DFT results

Al(CH3)2F(ads) → Al(CH3)2(ads) + F(ads) on the Rh(111) surface was studied in harmonic transition-state theory on optB88-vdW//rev-vdW-DF2 (remark: the same calculation in rev-vdW-DF2 missed its lab check on barriers), where its log10 of the forward rate constant in s⁻¹ (200 °C) equals -1.8, its log10 of the forward rate constant in s⁻¹ (300 °C) equals 0.8, its log10 of the forward rate constant in s⁻¹ (400 °C) equals 2.7, its log10 of the backward rate constant in s⁻¹ (300 °C, per site at unit coverages) equals 12.0 and its log10 of the reaction probability per collision from the gas (300 °C) equals -0.8.